Computed values

Within HSE, Sr2LaNp3N8 [Cm, #8] is found to have a calculated band-gap energy of 1.74 eV.
Within r²SCAN, EuGa [C2/m, #12] is found to have an unscreened plasma frequency of 1.69 eV, a r.m.s. Fermi speed of 2.00 ×10⁵ m/s, a product of electrical resistivity ρ and carrier mean free path λ of 37.8 ×10⁻¹⁶ Ω m², a ħω_p,min of 1.45 eV, a maximum plasma frequency of 2.06 eV and a ρλ along the most favorable axis of 26.5 ×10⁻¹⁶ Ω m².